First-principles data

* wurtzite lithium iodide: r2SCAN meta-GGA formation enthalpy -1.39 eV atom⁻¹ [lab value: LiI (Fm-3m): formation enthalpy = -64.8 kcal/mol, or -1.41 eV/atom (single crystal, 298 K)]
* orthorhombic Na5BaHg2 intermetallic (space group #71): r2SCAN meta-GGA formation enthalpy -0.22 eV atom⁻¹
* monoclinic MgZn2Te3 (magnesium zinc telluride) (space group #9): HSE06 hybrid DFT formation enthalpy -0.75 eV atom⁻¹
* tetragonal LuO8P2Y (space group #119): r2SCAN meta-GGA formation enthalpy -3.28 eV atom⁻¹
* monoclinic As4Ca3Si2 (space group #14): r2SCAN meta-GGA formation enthalpy -0.99 eV atom⁻¹
* hexagonal ScCuSn intermetallic (space group #186): r2SCAN meta-GGA formation enthalpy -0.59 eV atom⁻¹
* trigonal Ti3CrGaGe3 (titanium chromium gallium germanide) (space group #162): r2SCAN meta-GGA formation enthalpy -0.32 eV atom⁻¹
* monoclinic ordered Na0.5Li0.5FeSn2O6 (space group #5): HSE06 hybrid DFT formation enthalpy -1.62 eV atom⁻¹
* rhombohedral Gd3YO6 (gadolinium yttrium oxide) (space group #148): HSE06 hybrid DFT formation enthalpy -3.58 eV atom⁻¹
* rhombohedral Sc2SiTe (space group #166): r2SCAN meta-GGA formation enthalpy -1.07 eV atom⁻¹
* orthorhombic Nd2Al3Si (neodymium aluminum silicide) (space group #25): r2SCAN meta-GGA formation enthalpy -0.63 eV atom⁻¹
* orthorhombic NbCoB2 (niobium cobalt boride) (space group #62), spin polarisation off: r2SCAN meta-GGA formation enthalpy -0.60 eV atom⁻¹
* orthorhombic La3CoSi2 (lanthanum cobalt silicide) (space group #62): r2SCAN meta-GGA formation enthalpy -0.59 eV atom⁻¹
* orthorhombic Cs2CoO3 (cesium cobalt oxide) (space group #64): r2SCAN meta-GGA formation enthalpy -1.48 eV atom⁻¹
* orthorhombic Na2O7Si2Zn2 (space group #40): r2SCAN meta-GGA formation enthalpy -2.42 eV atom⁻¹
* orthorhombic Ca3Ir2Ga2 intermetallic (space group #57): r2SCAN meta-GGA formation enthalpy -0.65 eV atom⁻¹
* triclinic Al3Fe2H2KO12Si2 (space group #1): r2SCAN meta-GGA formation enthalpy -2.53 eV atom⁻¹
* tetragonal Mg2RuO4 (magnesium ruthenium oxide) (space group #91): r2SCAN meta-GGA formation enthalpy -2.17 eV atom⁻¹
* monoclinic K2PbF4 (potassium lead fluoride) (space group #14): r2SCAN meta-GGA formation enthalpy -2.75 eV atom⁻¹
* monoclinic SrAl2Se4 (strontium aluminum selenide) (space group #15): r2SCAN meta-GGA formation enthalpy -1.37 eV atom⁻¹
* monoclinic GeMgNa2O4 (space group #7): r2SCAN meta-GGA formation enthalpy -2.21 eV atom⁻¹
* triclinic As2O6Sr3 (space group #2): r2SCAN meta-GGA formation enthalpy -2.48 eV atom⁻¹
* CaCrO(PO4) (space group C2/c): r²SCAN+U formation enthalpy -2.81 eV atom⁻¹
* hexagonal CaRh3Sn2 intermetallic (space group #191): r2SCAN meta-GGA formation enthalpy -0.57 eV atom⁻¹